Calculated properties

triclinic GdHfW3(N2)(N3)23 (No. 1) was studied in r²SCAN+rVV10, where its magnetic moment per atom equals 0.00 μ_B/atom.
Within r²SCAN, LuAsO4 (Cmcm) is found to have a magnetic moment per atom of 0.00 μ_B/atom.
Within r²SCAN, tetragonal Zr5Al13Ge2 (No. 87) is found to have a magnetic moment per atom of 0.00 μ_B/atom.
Within r²SCAN, tetragonal LaHf2Ir2 (No. 139) is found to have a magnetic moment per atom of 0.00 μ_B/atom.